First-principles data

crystal & space group & system & functional & electron affinity [eV] \\
\hline
trigonal TlSbTeO6 & P312, trigonal & (11-20) slab, thickness t = 10.6 Å & HISS & 4.45 \\